First-principles data

Q: What does GGA-PBE give for F4 Li1 Mo1 (P-1, triclinic)?
A: The total magnetic moment per atom is 0.00 μ_B/atom.

Task: estimate the r²SCAN result for TlRhF3 (Pm-3m).
Answer: total magnetic moment per atom 0.20 μ_B/atom

Task: estimate the r²SCAN result for Br3 Cs1 Nb1 (P6₃/mmc, hexagonal).
Answer: total magnetic moment per atom 0.00 μ_B/atom

Q: What does HSE give for trigonal potassium germanium fluoride?
A: The total magnetic moment per atom is 0.00 μ_B/atom.

Task: estimate the r²SCAN result for B6 Lu1 Ti1 V1 (P6/mmm, hexagonal).
Answer: total magnetic moment per atom 0.00 μ_B/atom

Task: estimate the r2SCAN+rVV10 result for K2 Pa1 Te4 Tl1 (I-42m, tetragonal).
Answer: total magnetic moment per atom 0.00 μ_B/atom

Q: What does r²SCAN give for ScNiAs (Pnma)?
A: The total magnetic moment per atom is 0.00 μ_B/atom.

Task: estimate the r2SCAN+U result for diarsenic pentoxide (I2₁3, cubic).
Answer: total magnetic moment per atom 0.00 μ_B/atom

Task: estimate the r²SCAN result for NbVCN (R3m).
Answer: total magnetic moment per atom 0.00 μ_B/atom

Q: What does GGA-PBE give for La2 Mo1 O6 (C2/c, monoclinic)?
A: The total magnetic moment per atom is 0.00 μ_B/atom.

Task: estimate the r²SCAN result for Ni2 Pa3 S2 (R-3m, rhombohedral).
Answer: total magnetic moment per atom 0.00 μ_B/atom

Task: estimate the GGA-PBE result for Os2 W1 (I4/mmm, tetragonal).
Answer: total magnetic moment per atom 0.00 μ_B/atom